Calculated properties

Calculations on Si on the Al site (Si_Al) in Al2O4Zn spinel (under the most favorable growth conditions for the defect) with r2SCAN with HSE06 band edges yield an energy of defect formation with the Fermi level at the gap centre of 0.16 eV. With r2SCAN with HSE06 band edges, we obtain for Ta on the Ti site (Ta_Ti) in tetragonal BaO3Ti (P4mm) (under the most favorable growth conditions for the defect) (remark: further charges may be stable; By its imaginary polar vibration the perfect crystal would distort at 0 K, and these numbers are for the undistorted form) an energy of defect formation with the Fermi level at the gap centre of -1.44 eV. Calculations on a vacant Ba site (Va_Ba) in AlBa2Se5Y (P-1) (2i site at (0.13, 0.48, 0.29), under the growth conditions most favorable for the defect) with r2SCAN+rVV10 with HSE06 band edges (remark: further charges may be stable) yield an energy of defect formation with the Fermi level at the gap centre of 1.13 eV. Calculations on Co on the Sc site (Co_Sc) in GaSc3Te6 (Cmc21) (Wyckoff position 8b at (0.18, 0.4, 0.11), most favourable chemical potential limit for the defect) with r2SCAN+rVV10 with HSE06 band edges yield an energy of defect formation with the Fermi level at the gap centre of 0.80 eV. With r2SCAN+rVV10 with HSE06 band edges, we obtain for O on the Sb site (O_Sb) in Cd2P3SbSn2 (C2) (under the most favorable growth conditions for the defect) an energy of defect formation with the Fermi level at the gap centre of 1.84 eV. With r2SCAN+rVV10 with HSE06 band edges, we obtain for a vacant Sb site (Va_Sb) in Ba2Sb2Zn (Ibam) (under the most favorable growth conditions for the defect) (remark: further charges may be stable) an energy of defect formation with the Fermi level at the gap centre of 1.50 eV. With r2SCAN with HSE06 band edges, we obtain for a La antisite on the Pt site (La_Pt) in double perovskite La2MgO6Pt (under the most favorable growth conditions for the defect) (remark: further charges may be stable) an energy of defect formation with the Fermi level at the gap centre of 2.28 eV. Calculations on Mg on the Y site (Mg_Y) in O2TeY2 (I4/mmm) (under the most favorable growth conditions for the defect) with r2SCAN with HSE06 band edges (remark: further charges may be stable) yield an energy of defect formation with the Fermi level at the gap centre of 0.57 eV.